Simulation summary

PtAg₃ (space group Pm-3m)
functional: hybrid DFT (HSE06)
electronic density of states near the Fermi level (within about 0.4 eV): 0.223 states/eV per atom

ScZn₂ (space group P6/mmm)
functional: DFT (r2SCAN)
electronic density of states near the Fermi level (within about 0.4 eV): 0.616 states/eV per atom
Hill shear modulus: 60.78 GPa
Young's modulus E in the Hill approximation: 147.6 GPa
highest zone-center phonon frequency of the computed cell: 247.3 cm^-1
ν_H: 0.214
v_L (polycrystal): 5.421 km/s

La₃GeSe₂ (space group C2/m)
functional: DFT (LDA)
electronic density of states near the Fermi level (within about 0.4 eV): 0.401 states/eV per atom

SnPtS₃Te (space group Cm)
functional: rVV10
remark: doubtful: it relaxed to a cell whose proportions differ from the given one's by over 8%
electronic density of states near the Fermi level (within about 0.4 eV): 0.249 states/eV per atom

anti-ThCr2Si2-type La₂BiO₂
functional: vdW-DF-C09
electronic density of states near the Fermi level (within about 0.4 eV): 0.165 states/eV per atom

Sc6SnSi2Te3 (space group C2/m)
functional: OFR2
electronic density of states near the Fermi level (within about 0.4 eV): 0.255 states/eV per atom

Sc2C (space group Fd-3m)
functional: r2SCAN+SOC
electronic density of states near the Fermi level (within about 0.4 eV): 0.650 states/eV per atom

Ba4MgZn3Ge4 (space group I-42m)
functional: DFT (PBEsol)
electronic density of states near the Fermi level (within about 0.4 eV): 0.206 states/eV per atom

CuAgS (space group C2/m)
functional: rVV10
electronic density of states near the Fermi level (within about 0.4 eV): 0.192 states/eV per atom
highest zone-center phonon frequency of the computed cell: 255.7 cm^-1

YMn2Si2 (space group Fmmm)
functional: vdW-DF-cx
electronic density of states near the Fermi level (within about 0.4 eV): 0.645 states/eV per atom
degree of spin polarisation around E_F: -7.13 %
maximum local spin moment: 1.902 μ_B
lab value: YMn2Si2 (phase not stated): ordered moment 1.8 μB (for Mn, 80 K, approximate, common to the compound series, neutron diffraction)

Zr5TaC2N4 (space group P-6m2)
functional: DFT (LDA)
electronic density of states near the Fermi level (within about 0.4 eV): 0.258 states/eV per atom

Mg2CoZn2Cu (space group C2/m)
functional: r2SCAN+rVV10
electronic density of states near the Fermi level (within about 0.4 eV): 0.431 states/eV per atom
formation energy referenced to the R-3m phases of Mg₂CoZn₃ and Mg₂CoCu₃: -28.95 meV atom⁻¹

Ge₁₁C₅ (space group P3m1)
functional: SOGGA
electronic density of states near the Fermi level (within about 0.4 eV): 0.174 states/eV per atom

Ti₂GeSi (space group Amm2)
functional: hybrid DFT (HSE06)
electronic density of states near the Fermi level (within about 0.4 eV): 0.305 states/eV per atom

A15 Mo₃Ge (space group Pm-3n)
functional: DFT (LDA)
electronic density of states near the Fermi level (within about 0.4 eV): 0.516 states/eV per atom

RhNiMg₂ (space group P4/mmm)
functional: hybrid DFT (HSE06)
electronic density of states near the Fermi level (within about 0.4 eV): 0.283 states/eV per atom